DFT results

r2SCAN gives an In atom (bonded to 5 O; 3.93 Å from the defect) at interstitial H (charge +1; as a hydroxyl; nearest metals Ga at 2.5 Å, In at 2.6 Å, In at 2.8 Å, Zn at 2.8 Å and Ga at 2.8 Å) in InGaZnO4 in the amorphous state (remark: not checked against measurements; a learned potential made the glass; without the cell's charged background, about 0.2 eV higher per unit of positive charge; with the core hole its sign may differ) an In 1s binding energy shift without final-state effects, relative to the In average in the defect-free film of 0.14 eV and an initial-state In 1s core-level binding energy shift relative to the same atom in the defect-free structure of 0.06 eV.

HSE06 on r²SCAN geometries predicts that the recoil ejection of F from the surface of (101)-oriented α-cristobalite SiO2 with surface fluorine at an areal density of 4.9 × 10¹⁴ cm⁻² (kick 25° from the outward normal at a random open azimuth to the F atom, which has 1 F-Si bond to the surface and is outermost, 1.63 nm² cell at 0 K) (remark: not checked against measurements) has an E_removal (neutral F to infinite separation, unrelaxed) of 6.93 eV.